{"compound": "MoBr2* dissociation to MoBr* + Br* on B/Mo(110) with 23.2 B atoms/nm²", "system": "slab cell with a surface area of 1.12 nm²", "method": "RPBE//rev-vdW-DF2", "remark": "no saddle, as the path falls straight to the products; the top lies below the separated reactants or products", "energy of the proposed path's top above the adsorbed reactant [eV]": -0.11, "energy of the proposed path's top above the separately adsorbed products [eV]": 0.39}
{"compound": "CH3CH(CH3)C(CH3)CH3(ads) → CH3C(CH3)C(CH3)CH3(ads) + H(ads) on the Ru(0001) surface", "method": "RPBE//rev-vdW-DF2", "remark": "no saddle, as the path falls straight to the products", "energy of the proposed path's top above the adsorbed reactant [eV]": 0.23}
{"compound": "reaction Al(CH3CH(CH2)CH3)2(Cp)* → Al(CH3CH(CH2)CH3)2* + (Cp)* on Al-terminated γ-TiAl(110)", "method": "rev-vdW-DF2", "remark": "this method missed its lab check; no saddle was found on the path; the top lies below the separated reactants or products", "energy of the proposed path's top above the adsorbed reactant [eV]": -0.02, "energy of the proposed path's top relative to the gas-phase reactant [eV]": -0.92}
{"compound": "H elimination from adsorbed cyclo[CH2CH2CH2CH2CH2CH2] to adsorbed cyclo[CH2CH2CH2CH2CH2CH] plus adsorbed H on the Si-terminated Mo5Si3(110) surface", "method": "RPBE//rev-vdW-DF2", "remark": "no saddle was found on the path; the reactant is unbound in this method, so this means little", "energy of the proposed path's top above the adsorbed reactant [eV]": 1.31}
{"compound": "surface reaction Ni(CH3C(O)CC(CH3)O)(ads) → Ni(ads) + CH3C(O)CC(CH3)O(ads) on NiAl(110), Al/Ni-terminated", "method": "optB88-vdW//rev-vdW-DF2", "remark": "the same calculation in rev-vdW-DF2 missed its lab check; no saddle was found on the path", "energy of the proposed path's top above the adsorbed reactant [eV]": 0.36}
{"compound": "SiHCl3(ads) → SiCl3(ads) + H(ads) on the Rh(111) surface", "method": "rev-vdW-DF2", "remark": "this method missed its lab check; it probably has a faster way to split; no saddle, as the path falls straight to the products", "energy of the proposed path's top above the adsorbed reactant [eV]": 0.10, "energy of the proposed path's top relative to the gas-phase reactant [eV]": -0.44}
{"compound": "surface step Mo(CH3NCH2)(ads) → Mo(ads) + CH3NCH2(ads) on tetragonal-phase MoSi2(112) with Si termination", "method": "optB88-vdW//rev-vdW-DF2", "remark": "the same calculation in rev-vdW-DF2 missed its lab check; no saddle was found on the path", "energy of the proposed path's top above the adsorbed reactant [eV]": 1.39}
{"compound": "the reaction Ti(CH3)Br3* → TiBr3* + CH3* on Al-terminated Al3Ti(110)", "method": "optB88-vdW//rev-vdW-DF2", "remark": "the same calculation in rev-vdW-DF2 missed its lab check; a stray imaginary mode, so a lower structure may lie near; no saddle was found on the path", "energy of the proposed path's top above the adsorbed reactant [eV]": 0.53}
{"compound": "the reaction SiH3OC(CH3)(CHC(CH3)(O))* → SiH2OC(CH3)(CHC(CH3)(O))* + H* on Ir(111)", "method": "RPBE//rev-vdW-DF2", "remark": "a lower, chelated state may have been missed; the barrier may be far too high, as the path may not begin at the reactant's lowest pose; it probably has a faster way to split; no saddle was found on the path; further bonds break past the saddle; the reactant is unbound in this method, so this means little; the top lies below the separated reactants or products", "energy of the proposed path's top above the adsorbed reactant [eV]": -0.24}